{"formula": "amorphous SiO2 with 4.1 OH per nm²", "case": "etch step (*O)2SiF(OH) + HF(g) + NH3(g) → (*O)SiF2(OH) + *OH + NH3(g) (HF breaking the Si-O back bond, with NH3 as the proton's relay), at a site where one Si atom starts bonded to F at 1.59, O at 1.59, O at 1.61, O at 1.63 Å, 1.45 nm² cell", "xc": "transition-state theory on ωB97M-V//r2SCAN+rVV10 with a CCSD(T) cluster correction", "remark": "r2SCAN+rVV10 missed its lab check on barriers; one patch of a glass that a learned potential made; one site of one small amorphous model; the products lie above the transition state; the reference surface relaxed to a lower form; the surface is metastable, as it has a lower form", "log10 of the first-order rate constant in s⁻¹ for reaction of the adsorbed reactant at 25 °C": 3.9, "log10 of the first-order rate constant in s⁻¹ for reaction of the adsorbed reactant at 250 °C": 7.5, "log10 of the first-order rate constant in s⁻¹ for reaction of the adsorbed reactant at 600 °C": 9.5}
{"formula": "otherwise H-passivated 4H-SiC(000-1) surface with bilayer-high steps", "case": "reaction C2H5* → H* + C2H4(g) (β-hydride elimination; the group's β H atom goes to the Si atom that bore the alkyl) at two neighbouring atoms of a step's edge (Si-C2H5 and Si-H), A = 2.62 nm² per surface cell", "xc": "transition-state theory on ωB97M-V//r2SCAN+rVV10", "remark": "not checked against measurements", "log10(k/s⁻¹) at 1100 °C": 1.0, "log10(k/s⁻¹) at 1350 °C": 3.0, "log10(k/s⁻¹) at 1600 °C": 4.4}